Computed values

formula, space group, case, method, remark, result, experimental value
Hf₇Te, Fm3̄m, -, r2SCAN meta-GGA, doubtful, cell volume per atom 21.7 Å^3/atom, -
Nb₃TaAsP₃, Cm, -4.5% biaxial strain in the (001) plane, TPSS, -, mean density of states in a window of roughly ±0.2 eV centred on EF 0.134 states/eV per atom, -
Sn₃Te₂Se, R32, -, HSE06 hybrid DFT, -, calculated band gap Eg 0.00 eV, -
PdErAs, F4̄3m, -, DFT (PBEsol), -, formation enthalpy -0.99 eV/atom, -
Mo2CrNbN4, P-3m1, -, HSE06 hybrid DFT, -, incompressibility 342 GPa, -
cobalt tribromide, C2/m, -, RS-DDH, -, calculated smallest direct gap 2.369 eV, -
PtZr₃Hf₃Sb₂, P6̄2m, "+2% biaxial strain in the (0001) plane, other dimensions held", MS-B86bl, -, mean density of states in a window of roughly ±0.2 eV centred on EF 0.563 states/eV per atom; total energy per atom referenced to zero strain 15.81 meV/atom; average in-plane stress (σxx + σyy)/2 (tensile > 0) 5.709 GPa, -
Heusler Co₂MnSi, -, -1.6% biaxial strain in the (001) plane, SCAN, -, calculated band gap Eg 0.00 eV, "unstrained Co2MnSi (full-Heusler, Fm-3m): band gap 0 eV (metallic, no gap)"
Pb₇SiC₄, P3m1, -, PET-MAD-S 1.6 (machine-learned potential), -, elastic stiffness coefficient c44 4.70 GPa; polycrystalline Poisson's ratio ν (Hill average) 0.378; polycrystalline longitudinal elastic wave velocity vl 2.583 km/s; S-wave velocity of the polycrystalline material 1.146 km/s; Debye temperature from elastic constants 132.7 K, -
chalcopyrite zinc tin diphosphide, -, +3% biaxial strain in the (110) plane, PBE0, -, calculated band gap Eg 1.82 eV, unstrained ZnSnP2 (I-42d): band gap 1.66 eV
Ni₂TiZrSi₂, R3m, on the lattice of ZrTiPt2Si2, DFT (PBEsol), -, calculated smallest direct gap 0.918 eV, -
Co₂Mn₂TiZr, Pc, -, MACE-MPA-0 (machine-learned potential), -, S-wave velocity of the polycrystalline material 2.592 km/s; Debye temperature from elastic constants 364.1 K, -